Calculated properties

* 3C-SiC (F-43m), Mn on Si's site, 3C polytype, charge -2, spin 5/2, about Td symmetry, nucleus: C with 3 Si at 1.82 Å and 1 Mn at 2.06 Å, 2.06 Å from the atom with the most spin, mean of 4 alike: r2SCAN on HSE06 geometries atomic spin population (Voronoi partitioning) 0.045 electrons
* monoclinic HfO2 (P21/c), Al on Hf's site next to W on Hf's site, charge -2, spin 3/2, about C1 symmetry, nucleus: W with 6 O at 2.02 to 2.23 Å, part of the defect and with the most spin: DD-PBE0 on HSE06 geometries atomic spin population (Voronoi partitioning) 2.256 electrons